{"formula": "β-ZrF₄ (1̄11) facet", "case": "reaction Zr(OCH3)* + 3 F* → Zr vacancy + ZrF3(OCH3)(g) at a top Zr atom (originally bonded to 6 F), lateral cell area of 1.80 nm²", "xc": "rev-vdW-DF2//r2SCAN+rVV10", "remark": "not checked against measurements", "E_des(etch product) [eV]": 2.30}